Simulation summary

Task: estimate the PET-OMAD-S (machine-learned potential) result for In2Ga2As3Sb [#38].
Answer: formation energy -0.18 eV per atom